Formula, Symmetry, System, Method, Remark, Result
YbH2O2Cl(010) surface, P2_1/m, slab thickness = 5.3 Å, SOGGA, doubtful: it includes the strain energy of another functional's geometry, E_surf 0.63 J m⁻²
intermetallic AgPt3AlGa, Pmc2_1, -, WC, doubtful: it includes the strain energy of another functional's geometry, formation energy -0.52 eV/atom